BaGaSnH (space group P3m1) by HSE06 => net moment 0.00 μB/atom
CsLiZrTe3 (space group Cmcm) by r2SCAN => net moment 0.00 μB/atom
LuScAl2 (space group Fm-3m) by r2SCAN => net moment 0.00 μB/atom
Au5Ca (space group P6/mmm, #191) by r2SCAN => net moment 0.00 μB/atom
Sr3GeN (space group Pm-3m, #221) by r2SCAN => net moment 0.10 μB/atom
AlBeThH (space group P3m1, #156) by r2SCAN => net moment 0.00 μB/atom
NaCu2P2 (space group I4/mmm) by r2SCAN => net moment 0.00 μB/atom
IrSBr (space group Pmmn) by r2SCAN+rVV10 => net moment 0.00 μB/atom
pilsenite (Bi4Te3) by rev-vdW-DF2 => net moment 0.00 μB/atom
Al2TeS4 (space group C2/m, #12) by r2SCAN+rVV10 => net moment 0.00 μB/atom
HgSrTl4S4 (space group R-3m, #166) by r2SCAN+rVV10 => net moment 0.00 μB/atom
Li9Br7Cl2 (space group Fm-3m, #225) by r2SCAN+rVV10 => net moment 0.00 μB/atom
Zr2Ca2S5 (space group P-3m1, #164) by r2SCAN => net moment 0.00 μB/atom
CeBa2Cs2O5 (space group C2, #5) by r2SCAN => net moment 0.00 μB/atom
PaON (space group P4/nmm, #129) by r2SCAN+rVV10 => net moment 0.00 μB/atom
BaHSBr (space group P6_3mc, #186) by r2SCAN+rVV10 => net moment 0.00 μB/atom
AcAsTe3S (space group P4/nmm, #129) by r2SCAN+rVV10 => net moment 0.00 μB/atom
ZnPt3MgLi (space group P4mm, #99) by r2SCAN => net moment 0.00 μB/atom
NbAgCl6 (space group R3, #146) by r2SCAN+rVV10 => net moment 0.00 μB/atom
NbTa2N5 (space group Cmcm, #63) by r2SCAN => net moment 0.00 μB/atom
TiCaN2 (space group I-42d, #122) by r2SCAN => net moment 0.00 μB/atom
GaZn2PS2 (space group Imm2, #44) by r2SCAN+rVV10 => net moment 0.00 μB/atom
Cu2CaLi2P2 (space group R-3m, #166) by HSE06 => net moment 0.00 μB/atom
PbSe (space group Cmcm, #63) by r2SCAN => net moment 0.00 μB/atom